First-principles data

The (100) surface of ScGaO3 [C2/m] (6.3 Å film) was studied in PBE, where its E_vac − E_VBM equals 6.6 eV.
the ScB2N3(110) surface [C2/m, No. 12] (7.6 Å film) was studied in LDA, where its CBM depth below vacuum equals 3.0 eV.
The point defect Ru_Al[0] in RuCuAl4 [P4/mmm, No. 123] (24-atom cell) was studied in PBEsol, where its mean outward relaxation of the nearest neighbours around the defect equals -0.163 angstrom and its largest displacement of a host atom equals 0.558 angstrom.
Within PBE, TiNbGe4 [Amm2, No. 38] is found to have a length of lattice vector a of 3.748 angstrom, a unit cell dimension b of 3.708 angstrom, a c of 14.40 angstrom, a D_calc of 7.157 g/cc, an average nearest-neighbor distance of 2.651 angstrom and a shortest interatomic distance d_min of 2.608 angstrom.
ordered Hf0.5Zr0.5TiN [Cmmm, No. 65] was studied in optB88-vdW (remark: doubtful: it includes the strain energy of another functional's geometry), where its E_f equals -1.4 eV per atom.
Within PBE, the Sc2TiSiO7(010) surface [Cm, No. 8] (8.8 Å film) is found to have a γ_surf of 1.1 J/m2.
Within PBEsol, tetragonal tungsten silicide is found to have a DOS within ~0.4 eV of EF of 0.122 states/eV per atom.
Within MACE-MPA-0+D3(BJ) (machine-learned potential), the point defect O_i[0] in ordered Sc0.6In0.4N [C2/m, No. 12] (30-atom cell, from the pure elements) is found to have a formation energy E_f of 0.8 eV.
Within rSCAN, the Pb3HgSeTe3(010) surface [Amm2, No. 38] (18.2 Å film) is found to have an E_vac − E_VBM of 4.8 eV.
Within r²SCAN+D3(BJ), Cs2HF [R-3m, No. 166] is found to have a computed lowest direct band-gap energy E_dir of 3.937 eV.
Within PBEsol, the (100) surface of orthorhombic MgGeN2 [Pna21] (11.0 Å film) is found to have a CBM depth below vacuum of 3.5 eV.
A two-dimensional crystal of ScGe2SbSe5 [P3m1, No. 156] (1 layer) was studied in LDA (remark: doubtful: it includes the strain energy of another functional's geometry), where its E_f equals -0.6 eV per atom.
The (0001) surface of 4H-Ge [P63/mmc] (6.6 Å film, hydrogen-capped) was studied in MACE-MPA-0 (machine-learned potential), where its surface formation energy with respect to the bulk and H2 molecules equals 0.300 J/m2.
Within r2SCAN, the point defect Zn_Pt (site 1 of 3) in tetragonal Pt3Al [P4/mbm, No. 127] (8.33% Zn) is found to have a length of lattice vector a of 5.448 angstrom, a c of 7.912 angstrom and a change in cell volume per atom of -0.616 %.
Within PBEsol, the point defect Va_Te[0] (5-fold site) in LuTe2 [P4/nmm, No. 129] (24-atom cell) is found to have a mean outward relaxation of the nearest neighbours around the defect of 0.155 angstrom and a largest displacement of a host atom of 0.183 angstrom.
Within HSE06@PBE, the ordered Al0.5Ga0.5N(100) surface [Pca2_1, No. 29] (5.5 Å film) is found to have a computed lowest direct band-gap energy E_dir of 3.558 eV.